DFT results

## monoclinic VMnO₂S₂ [Pm, No. 6], under 8 GPa pressure
DFT-PBEsol results
longest center-to-vertex distance in the O coordination polyhedron: 1.916 Å
change in cell volume: -7.210 %

## orthorhombic RuNbO₄ [Cmmm, No. 65], ε_biax = -0.5% in the (010) plane
DFT-r2SCAN results
longest center-to-vertex distance in the O coordination polyhedron: 2.033 Å
out-of-plane strain normal to (010): 0.235 %